Calculated properties

tetragonal Fe3Co2 (P4/mmm, no. 123), (110) surface plane, 7.9 Å thick layer | GAM | magnetic moment per atom 2.43 Bohr magnetons per atom
PdRh2Se4 (Fd-3m) | DFT-PBEsol | formation energy from the elements -0.42 eV/atom
trigonal Ag2Cu (P-3m1, no. 164), Ni_{Ag} (site 2 of 3), substituted fraction x = 1/24 | DFT-HSE06 | density of states within about 0.4 eV of the Fermi energy 0.236 states/eV per atom
monoclinic Ga2PSb (C2/m, no. 12), (010) surface plane, 5.5 Å thick layer | DFT-PBEsol | E_surf 0.71 J/m2
tetragonal NbCrN (P4/nmm, no. 129), (110) surface plane, 4.2 Å thick layer | optB88-vdW | work function φ 3.69 eV
monoclinic Mg2InAl3O8 (C2/m, no. 12), V_{Mg}[0], 28-atom simulation cell, with respect to the elemental phases | MACE-MPA-0 (machine-learned potential) | formation energy 8.04 eV
ScHfAg (Pnma), (001) surface, 12.1 Å film | DFT-r2SCAN | E_surf 2.18 J/m2
monoclinic HfSeTe (P2_1/m, no. 11), 2D slab, 1 monolayer | r²SCAN+D3(BJ) | electron affinity (EA) 4.80 eV
trigonal Y3Bi2S (P-3m1, no. 164) | r²SCAN-L (remark: doubtful: it includes the strain energy of another functional's geometry) | formation energy from the elements -1.34 eV/atom
ZrAuGa, (110)-cut slab, approximately 13 Å thick, with In on the outermost Ga sites | DFT-HSE06 (remark: doubtful: this k-mesh is coarse for a metal) | work function φ 4.02 eV
orthorhombic In3AlP3As (Pmm2, no. 25), V_{Al}[0], periodic cell with 32 atoms | AK13 (remark: doubtful: the moment doesn't fit the electron count, so bands are partly filled on this k-mesh) | total magnetic moment per cell 2.134 μ_B | maximum local spin moment 0.368 μ_B
MgY2Ag, (110) film, about 10 Å thick, with Au for the outermost Ag | rev-vdW-DF2 | theoretical bandgap energy 0.00 eV